With DFT-PBEsol, we obtain for the Ti-Ta-Fe compound TiTa₄Fe₅ [P4/mmm] a bulk elastic modulus of 232 GPa.
With DFT (r2SCAN), we obtain for Cu₂ZnTiS₂Se₂ [P1] a conduction-band effective mass of 0.79 m_e.
With hybrid DFT (HSE06), we obtain for the gadolinium nickel lead germanide Gd₂Ni₈PbGe [Immm] a calculated VBM–CBM gap of 0.0 eV.
Calculations on MnC18N5H16O4 [P-1] (+4.5% uniaxial strain along [001]) with rev-vdW-DF2 (remark: doubtful) yield a conduction-band effective mass of 2.92 m_e.
With DFT (LDA), we obtain for the manganese germanide Mn₃Ge [Pm-3m] (+3% axial strain along [001] at fixed cross-section) a total magnetic moment per atom of 1.2 μB per atom. When unstrained Mn3Ge (D0_22, I4/mmm) is measured, the saturation moment per atom is 0.23 μB (298 K, composition Mn3.4Ge).
Calculations on CaNaAuGeS₄ [C2] (-3% equibiaxial strain in (010)) with GLLB-SC yield a calculated minimum vertical band gap of 3.194 eV.
With MACE-MPA-0 (machine-learned potential), we obtain for Cd₂GeS₄ [I-42m] an enthalpy of formation of -0.5 eV/atom.
Calculations on Ce2IrRh5B2 [I4/mmm] with optPBE-vdW yield a density of electronic states g(E) within roughly 0.2 eV on either side of the Fermi level of 1.619 states/eV per atom, a spin polarization P close to the Fermi level of 53.61 % and a largest local magnetic moment (spin contribution) of 0.208 μ_B.
Calculations on Na₂HI [P4/mmm] with MS0 yield an enthalpy of formation of -0.7 eV/atom.
With DFT-PBEsol, we obtain for the Ni-In compound Ni₃In₂ [P-3m1] (at the lattice parameters of Ag₃In₂) a density of electronic states g(E) within roughly 0.2 eV on either side of the Fermi level of 1.184 states/eV per atom, a spin polarization P close to the Fermi level of -19.90 % and a largest local magnetic moment (spin contribution) of 0.214 μ_B.
With hybrid DFT (HSE06), we obtain for the lithium silver tantalum selenide LiAg₂TaSe₄ [P222] (remark: doubtful: it includes the strain energy of another functional's geometry) an energy relative to the P-42m ordering of 81.31 meV atom⁻¹.
With GFN1-xTB (tight binding), we obtain for the Pd-In compound Pd₇In [I4/mmm] (-4.5% [001] uniaxial strain) a volume per atom of 16 A^3/atom.
With DFT-PBEsol, we obtain for the Mg-Co-Pd-Ag compound Mg₄CoPd₂Ag [R-3m] (remark: not the ground state) a 589 nm reflectivity of 70.50 %, a n(589 nm) of 1.609, an Im(ñ) at 589 nm of 3.874, a n(193 nm) of 1.024 and an Im(ñ) at 193 nm of 1.345.
With DFT (LDA), we obtain for the zirconium iridium germanide Zr₄Ir₇Ge₆ [Im-3m] (remark: doubtful: it includes the strain energy of another functional's geometry) an enthalpy of formation of -0.8 eV/atom.
Calculations on the Fe-Mo compound Fe₂Mo [P6₃/mmc] (-0.75% equibiaxial strain in (11-20)) with EAM (force field) yield a strain energy of 1.615 meV atom⁻¹ and an average in-plane normal stress (+ tensile, − compressive) of -2.641 GPa.
With GAM, we obtain for TiSi₃NbC₅ [P3m1] (-0.5% [0001] uniaxial strain) a volume per atom of 12 A^3/atom.